Computed values

We ran DFT-r2SCAN on hexagonal Ti4Y2Ba6O17 (10-10) [P6_3/mmc] (terminated by Ba2O4 (out of Ba4Ti4O6), with 2 O, Ba2Ti4O2 (out of Ba4Ti4O6) and 8 O beneath) and found that its E − E_VBM of occupied surface states is 1.14 eV, its depth of empty surface states below the conduction band minimum is 1.15 eV and its azimuthally averaged tensile surface stress is 0.7 N/m.
When Hg_i in tetragonal HgMgSe2 [P-4m2] (in the growth that favours it most) is calculated with r2SCAN+rVV10 with HSE06 band edges (remark: further charges may be stable), the ΔH_f (E_F = E_VBM + E_g/2) is 0.88 eV.
We ran DFT-r2SCAN on neutral V_Mg in hexagonal GaMgY [P-62m] (Mg-rich) and found that its formation energy without structural relaxation is 1.79 eV.
We ran r2SCAN with HSE06 band edges on W on Nb's site in Li4TaNb3O12 [R3] (site 3a at 0 0 0.11) (remark: further charges may be stable) and found that its number of unpaired electrons (q = +1) is 0.00, its number of unpaired electrons (q = 0) is 1 and its number of unpaired electrons (q = -1) is 2.
We ran DFT-r2SCAN on N on O's site next to interstitial H in monoclinic ZrO2 [P21/c] (remark: N_O–H_i(+6) may not be converged; N_O–H_i(+5) may not be converged) and found that its (6+/5+) transition level above the valence band is -0.02 eV.
We ran DFT-r2SCAN on neutral Vac_O in alpha-V2Cu3O8 (site 2i at 0.31 0.64 0.17, O-rich) and found that its energy of formation is 2.77 eV.
We ran DD-RSH-CAM on V_Te in monoclinic HgAg2SiTe3Se [Cm] (site 2a at 0.32 0 0.79) (remark: further charges may be stable) and found that its (2+/0) transition level above the valence band is 0.40 eV and its (2+/0) transition level below the conduction band is 0.71 eV.
When hexagonal InPt2La (10-10) [P6_3/mmc] (terminated by half a layer of In, with LaPt2 beneath) is calculated with DFT-r2SCAN, the outward displacement of the outermost In atoms relative to the slab centre is -0.07 Å.
We ran DFT-r2SCAN on Os2RbO6 beta-pyrochlore (111) (terminated by 3 O, with Rb beneath) and found that its E_vac − E_F is 4.90 eV.
When tetragonal Ga3ZnRh4Ca2 (001) [P-4m2] (terminated by half a layer of Ca, with Ga beneath) is calculated with DFT-r2SCAN, the E_vac − E_F is 2.65 eV.
We ran DFT-r2SCAN on tetragonal ZnAu3Mg2 (001) [P4/mmm] (Zn-terminated, with Au beneath and, on the other side, Au-terminated, with Mg, Au and Mg beneath) and found that its γ_avg is 1.14 J m-2 and its azimuthally averaged mean surface stress (tensile > 0) is 0.6 N/m.
When cubic AlSr2SbO6 (100) [Fm-3m] (AlSbO4-terminated, with Sr2O2 beneath, from the bulk band edges) is calculated with DFT-r2SCAN, the valence band maximum below the vacuum level is 6.12 eV.
When triclinic RuP3 (100) [P-1] (P-terminated, with 2 P beneath) is calculated with DFT-r2SCAN, the computed band gap energy at the crystal face is 0.00 eV.
When MAX-phase V2GeC (0001) (V-terminated, with C beneath and, on the other side, Ge-terminated, with V beneath) is calculated with DFT-r2SCAN, the γ_avg is 2.36 J m-2 and the azimuthally averaged mean surface stress (tensile > 0) is 3.3 N/m.
We ran DFT-r2SCAN on cubic TiCo2Si (100) [Fm-3m] (terminated by 2 Co, with TiSi beneath) and found that its E_vac − E_F is 4.11 eV.
We ran r2SCAN+rVV10 on laurionite-type BaOHI (100) (H-terminated, with Ba beneath) and found that its surface formation energy is 0.39 J m-2.
We ran DFT-r2SCAN on F_i–In_Hf in m-HfO2 (remark: In_Hf–F_i(0) can rearrange into a lower defect; the host may rearrange around In_Hf–F_i(0); In_Hf–F_i can rearrange into a lower defect) and found that its metastable (0/1-) acceptor level above the valence band is 0.96 eV.
When V_Se in tetragonal Ga2GeSe [I-42d] (in the growth that favours it most) is calculated with r2SCAN with HSE06 band edges (remark: further charges may be stable), the defect formation energy at the valence band maximum (q = -4) is 7.06 eV.
When V_Co in orthorhombic CoGeTe [Pbca] is calculated with r2SCAN with HSE06 band edges, the (1+/0) donor level above the valence band is 0.31 eV and the (1+/0) donor level below the conduction band is 0.49 eV.
We ran DFT-r2SCAN on the (100) surface of CeZn3 [Pnma] (ending in Zn over Zn and CeZn) and found that its azimuthally averaged tensile surface stress is 0.7 N/m.
When V_Si in monoclinic Zn2GeSiN4 [P2_1] (in equilibrium with the phases into which the crystal would decompose) is calculated with r2SCAN with HSE06 band edges (remark: further charges may be stable), the ΔH_f (E_F = E_VBM + E_g/2) is 7.20 eV.
When interstitial H in Bi(HSeO3)(SeO3) [Cc] is calculated with r2SCAN+rVV10 with HSE06 band edges, the ZPL position for hole capture by a center of charge -1 is 2.62 eV, the Franck–Condon relaxation energy on hole trapping by the -1 charge state is 0.99 eV, the mean phonon energy of the q → q + 1 hole-capture transition with q = -1 is 68 meV, the classical activation energy for non-radiative capture of a hole by the defect with charge -1 is 0.67 eV, the luminescence band maximum for radiative capture of a hole by the defect with charge -1 is 1.63 eV and the emission FWHM at room temperature for hole capture in charge state -1 is 0.66 eV.
When diffusion of interstitial Cu in fcc Cu (path: the easiest) is calculated with r2SCAN on a learned potential's paths, the activation energy for migration is 0.12 eV.
We ran DFT-r2SCAN on dilute Mg_Ni in tetragonal Ni2B [I4/mcm] (remark: with a chemical potential of -0.31 eV for the replaced atom) and found that its E_sol relative to the pure solute element is 0.29 eV.
When neutral V_As in tetragonal ZnCdSi2As4 [I-4] (As-rich) is calculated with DFT-r2SCAN, the energy of formation is 2.59 eV.
When hexagonal ZnZr5Sb3 (10-11) [P6_3/mcm] (terminated by half a layer of Zn, with Zr beneath) is calculated with DFT-r2SCAN, the azimuthally averaged tensile surface stress is 1.7 N/m.
When Ce_Ca in titanite-type AlCaSiO4F is calculated with r2SCAN with HSE06 band edges, the (1-/2-) double acceptor level above the valence band is 7.17 eV, the (1-/2-) double acceptor level below the conduction band is 0.09 eV, the (2-/3-) triple acceptor level above the valence band is 7.18 eV and the (2-/3-) triple acceptor level below the conduction band is 0.08 eV.
When Se_Ge in triclinic Ge4Se3S [P-1] (site 2i at 0.24 0.62 0.62) is calculated with r2SCAN+rVV10 with HSE06 band edges (remark: further charges may be stable), the (0/2-) transition level above the valence band is 0.63 eV and the (0/2-) transition level below the conduction band is 0.82 eV.
When S_Si in HP3-SiS2 is calculated with r2SCAN with HSE06 band edges, the (1-/2-) double acceptor level above the valence band is 2.89 eV, the (1-/2-) double acceptor level below the conduction band is 1.31 eV, the (2-/4-) transition level above the valence band is 4.12 eV and the (2-/4-) transition level below the conduction band is 0.08 eV.
When rhombohedral NiF3 (01-12) [R-3] (F-terminated, with 2 F beneath, from the bulk band edges) is calculated with r2SCAN+U, the E_vac − E_CBM is 8.44 eV.
We ran r2SCAN+rVV10 on orthorhombic CuSbS2 [Pnma] and found that its energy of exfoliation is 23.8 meV Å⁻², its per-atom exfoliation energy is 71 meV per atom and its interlayer binding energy for an energetically more favourable stacking is 28.8 meV Å⁻².
When the (100) surface of Ca5(AsO4)3F [P-1] (ending in half a plane of Ca over O, from the bulk band edges) is calculated with DFT-r2SCAN, the E_vac − E_CBM is 1.75 eV.